transition-state theory on r2SCAN+rVV10 gives tetraisopropoxohafnium adsorbed on a full inhibitor layer of (dimethylamino)trimethylsilane (bound by SiMe3(NMe2) + H* → SiC3H9* + C2H7N; 2.5 per nm²), less one molecule per cell, on amorphous HfO₂ with 6.7 OH/nm² (1.19 nm² supercell, gas pressure 10 Pa) (remark: not checked against measurements; one patch of a glass that a learned potential made; with estimated vibrations) a common logarithm of the fraction of sites occupied by the intact molecule at equilibrium at 250 °C, disregarding reactions of -5.0.